First-principles data

[WC] Ag2LaMg (10-10) (P63/mmc, #194), film 8.3 angstroms in thickness (remark: doubtful: it includes the strain energy of another functional's geometry): specific surface energy = 1.3 J m-2
[DFT (r2SCAN)] yttrium monoaluminate (YAlO3) (Pmc21, #26), (010)-oriented surface, film 11.3 angstroms in thickness: specific surface energy = 1.4 J m-2
[SevenNet-l3i5 (machine-learned potential)] SnLa (001) (Cmcm, #63), film 8.8 angstroms in thickness: specific surface energy = 0.6 J m-2
[DFT (r2SCAN)] PtZnLa2O6 (010) (P21/c, #14), film 8.6 angstroms in thickness: specific surface energy = 1.5 J m-2
[MACE-MPA-0 (machine-learned potential)] NiAs-type scandium monotelluride (11-20) (P63/mmc, #194), film 10.1 angstroms in thickness: specific surface energy = 0.7 J m-2
[optB88-vdW] Al2Co3Mo3 (10-10) (R32, #155), film 8.0 angstroms in thickness (remark: doubtful: it includes the strain energy of another functional's geometry): specific surface energy = 2.4 J m-2
[PET-OMat-S (machine-learned potential)] GaCdCuS3 (010) (Cm, #8), film 5.7 angstroms in thickness: specific surface energy = 0.4 J m-2
[DFT-PBEsol] PdIrNb2Si2 (010) (Pmc21, #26), film 7.3 angstroms in thickness: specific surface energy = 2.9 J m-2
[BEEF-vdW] TlAcSe2 (10-10) (R-3m, #166), film 13.0 angstroms in thickness (remark: doubtful: it includes the strain energy of another functional's geometry): specific surface energy = 0.6 J m-2
[DFT (r2SCAN)] L21 Fe2TiSi (110), film 4.0 angstroms in thickness (remark: doubtful): specific surface energy = 2.4 J m-2
[DFT-PBEsol] PdAsO4 (110) (I41md, #109), film 6.9 angstroms in thickness: specific surface energy = 0.4 J m-2
[HSE03] Pt2RhRu3 (11-20) (P3m1, #156), film 6.8 angstroms in thickness (remark: doubtful: it includes the strain energy of another functional's geometry): specific surface energy = 2.9 J m-2
[DFT-PBEsol] Ti2Cu3Al (Cmmm), (010) surface, 6.3 Å film: specific surface energy = 2.1 J m-2
[DFT (r2SCAN)] Ni5Cr (101) (P4/mmm, #123), film 9.5 angstroms in thickness (remark: doubtful: the cells may be in different spin or electronic states, so their differences needn't come from the stated change): specific surface energy = 2.4 J m-2
[MS-PBEl] In2AgTe3I (010) (Cm, #8), film 11.1 angstroms in thickness (remark: doubtful: it includes the strain energy of another functional's geometry): specific surface energy = 0.2 J m-2
[HSE12] In5N4P (11-20) (R3m, #160), film 5.4 angstroms in thickness (remark: doubtful: it includes the strain energy of another functional's geometry): specific surface energy = 1.1 J m-2